DFT results

When C2N3Nb4Ti (R-3m) (under 5 GPa pressure) is calculated with PET-OMat-S (machine-learned potential), the volume is 10.8 Å3/atom.
We ran HSE06@PBE on AlBN2 (Amm2) and found that its calculated direct band gap is 4.062 eV.